LiLa2HO3 (Immm): theory against experiment

Density: calculated: HSE06 6.447 g/cm³; r2SCAN+rVV10 6.45 g/cm³; r2SCAN 6.38 g/cm³; PBEsol 6.561 g/cm³ | lab: 6.4 g/cm³ (orthorhombic, approximate value)